SiO$_2$(101) (α-cristobalite, single SiOH: 4.9 nm⁻²), O atom (in C4H13N2O3Si; bonded to 2 O) of the adsorbed product of the step O-SiH(NMe2)2* + O3 → O-Si(NMe2)2(OOOH)* (earlier: SiH(NMe2)3 binds at O-H and loses NMe2 as HNMe2), surface coverage 0.61 nm⁻² by r2SCAN ΔSCF on r2SCAN+rVV10 geometries (remark: its lab check passed, but had no case like this; the product may have lower forms; less sure, as electrons probably drifted into a level that the hole pulls down) -> core-level O 1s binding energy (from the vacuum level of the adsorbate-free surface, calibrated to one measured line) 540.63 eV, core-level O 1s binding-energy shift (relative to the substrate's own line) 2.65 eV, final-state (screening) part of the O 1s shift (relative to the substrate's own line) -0.67 eV
gaseous InBr3(C2H4), name: tribromo(ethylene)indium by binary-encounter-Bethe (BEB) theory on Hartree-Fock orbitals with an ωB97M-V threshold (remark: not checked against measurements) -> total electron-impact ionization cross section at 12 eV 0.864 Å², total electron-impact ionization cross section at 15 eV 3.96 Å²
hafnon (HfO$_4$Si), substitutional Ge on the Hf site (GeHf), q = +1, S = 1/2, approximately C1 symmetry by HSE06 -> net spin on all the Ge atoms 0.00 electrons, net spin on all the Hf atoms -0.01 electrons, net spin on all the O atoms 1.03 electrons, net spin on all the Si atoms -0.01 electrons
reaction Ni(CH2CHCH2)(Cp)* → Ni(Cp)* + CH2CHCH2* on Si-terminated NiSi2(111) precovered with 5.2 CH2CHCH2 per nm², periodic surface cell of 1.15 square nanometres by RPBE//rev-vdW-DF2 (remark: the surface itself rearranges; the layer rearranges into a lower form than its reference; the barrier may be too high, as the path starts above the reactants' lowest state; counts from the reactant's rearranged layer; the top may be too high, as its layer is in a higher form than the reactant's; the search may have missed a lower arrangement of the layer; the path may rise further; a lower path may have been missed; only an estimate, as no saddle converged; the reactant is unbound in this method, so this means little) -> activation barrier from the adsorbed reactant 5.10 eV
a-InZnO (In:Zn = 5:1), In atom (bonded to 6 O; 2.81 Å from the defect) at interstitial H (charge +1; as a hydroxyl; nearest metals In at 2.6 Å, In at 2.7 Å, In at 2.7 Å, In at 2.8 Å and In at 2.8 Å) by LAK on r2SCAN geometries (remark: such values missed their lab check, which had only other elements; a learned potential made the glass) -> quadrupole coupling C_Q of ¹¹⁵In -138 MHz
Si(100)-2×1 with both atoms of every dimer capped by a single H, reaction Si-H* + Cu(dmap)2 → Si-Cu(dmap)* + Hdmap (ligand exchange on a hydrogen-ended surface; dmap = 1-dimethylamino-2-propoxo), 1.18 nm² simulation cell by HSE06-D3(BJ)//r2SCAN+rVV10 (remark: not checked against measurements; a lower path may exist; the saddle may be that of another motion) -> overall barrier (largest rise from any state to a later one, desorption included) 1.12 eV
gas-phase dissociative electron attachment e⁻ + GeMe2(NMe2) → GeMe2 + NMe2⁻ by CCSD(T)//ωB97X-D3(BJ) (remark: not checked against measurements; a structure keeps a stray imaginary mode) -> thermochemical threshold energy at 0 K 1.57 eV
β-ZrF4(-111), reaction Zr* + 4 F* + 2 NH3(g) → Zr vacancy + ZrF4(NH3)2(g) at a top Zr atom (originally bonded to 6 F), 1.80 nm² cell by RPBE//r2SCAN+rVV10 (remark: not checked against measurements) -> overall reaction energy per atom removed -0.62 eV